Calculated properties

When NaAcS2 (sodium actinium sulfide) (#166) is calculated with r²SCAN+rVV10, the K0 is 39 GPa.